{"compound": "boron diffusion step along Si(2+)-O-Ge, where Si(4+) is replaced by Ge, at the SiO₂-on-Si(001) interface with -1.2% applied strain (model B, across 21, Si-O-Si angle 150 degrees)", "method": "hybrid DFT (HSE06)", "energy change in the hop [eV]": -0.420, "migration barrier [eV]": 0}